Computed values

WNbC2 (tungsten niobium carbide) [Amm2]
functional: AM05
remark: doubtful: it includes the strain energy of another functional's geometry
formation enthalpy: -0.19 eV/atom

SrMgO2 (strontium magnesium oxide) [P4/nmm], same cell size and shape as BaMgO2
functional: PBEsol
remark: doubtful: two programs disagree under PBEsol
static relative permittivity: 70.2